compound & space group & case & functional & result \\
\hline
Al$_2$As$_2$In$_2$PSb & Pmm2 & (1+1) SL & r2SCAN+D3(BJ) & electron band mass 0.09 m_0 \\
Mn$_2$Ni$_3$Pt$_3$ & Pmmm & - & WC & magnetic moment per atom 1.10 μB/atom \\